Simulation summary

[DFT (LDA)] orthorhombic antipolar Hf0.5Zr0.5O2 (space group No. 61, Pbca) containing gadolinium on 12.5% of its cation sites and charge-balancing oxygen vacancies on 3.12% of its O sites, zero external stress, random alloy modelled by one Hf14Zr14Gd4O62 SQS (remark: not checked against measurements): shortest pseudocubic lattice parameter = 5.040 angstrom, intermediate edge length of the pseudocubic cell = 5.087 angstrom, longest edge of the pseudocubic cell = 5.186 angstrom
[RPBE] Σ3 (112)[1-10] symmetric tilt CSL boundary in CsCl-type NiAl with Al substituted by Mn, solute coverage of one atom per 0.80 nm² (remark: not checked against measurements): Rice-Wang change in work of separation per solute atom, solute at its most stable site on either fracture surface (negative if embrittling) = 0.11 eV
[r2SCAN+rVV10] layered hexagonal AlN (layers constrained to be planar) with 8.33% of the cations replaced by In atoms that fill adjacent basal planes one after another, Al44In4N48 supercell, zero stress (remark: the same calculation in HSE06 missed its lab check): computed bandgap (counting any defect levels) = 3.28 eV
[PBEsol + a Boltzmann size-effect model] AgAlLi2 (space group F-43m), Fuchs–Sondheimer p = 0, no grain-boundary scattering, averaged over orientations (remark: not checked against measurements; its bulk resistivity comes from a calculation that missed its lab check): ρ_film (5 nm, 295 K) = 14.4 μΩ·cm, ρ_film (10 nm, 295 K) = 10.5 μΩ·cm, ρ_film (20 nm, 295 K) = 8.42 μΩ·cm, ρ_film (50 nm, 295 K) = 7.13 μΩ·cm
[PBEsol ΔSCF on HSE06 geometries] HfO2/SiO2 on Si0.75Ge0.25(001) pseudomorphically strained to Si, Si atom (bonded to 2 Si at 2.34 Å and 2 Ge at 2.38 to 2.39 Å; 3.3 Å from the defect's centre; 7.2 Å into the Si0.75Ge0.25 from the Si0.75Ge0.25/SiO2 interface at the channel's upper face) at interstitial H (charge +1; 6.6 Å into the Si0.75Ge0.25 from the Si0.75Ge0.25/SiO2 interface at the channel's lower face) in a stack (remark: atoms' shifts narrowly missed their lab check; one small model of the interface; the alloy is an ordered stand-in; the frozen core made Si's shifts 12% too large in test molecules): ΔBE (Si 2p, same atom, with defect minus without) = 0.30 eV, initial-state part of the defect-induced Si 2p BE shift (same atom, with vs. without the defect) = 0.30 eV, Si 2p chemical shift due to final-state effects, relative to the same atom in the defect-free system = 0.00 eV
[hybrid DFT (HSE06)] B-O5Ta2, Ce-on-Ta substitution, Δμi = 0 for all elements, relative to the elemental phases (remark: a hybrid suits this metal reservoir poorly; not checked against measurements): formation energy with the Fermi level at midgap = 0.17 eV, lowest-formation-energy charge state at midgap = -1 e, formation energy at the VBM for charge state +1 = 0.49 eV, formation energy at the VBM for charge state -1 = 2.56 eV, formation energy at the VBM for charge state -2 = 6.26 eV
[DFT (r2SCAN)] monoclinic O2Zr (space group P2_1/c), H interstitial, charge -1, C1 symmetry, local vibrational mode: the highest of 3: kinetic energy distribution (KED) fraction for the H atom in the defect = 0.97
[rev-vdW-DF2] Si3H8 adsorbed on Si-terminated ZrSi2(021) (axes c < a < b) (remark: this method missed its lab check; a pose with a barely broken bond is lower; some starts fell apart, so it may be short-lived): Ead (negative = bound) = -0.81 eV, energy of formation from SiH4(g) and H2(g) = -0.65 eV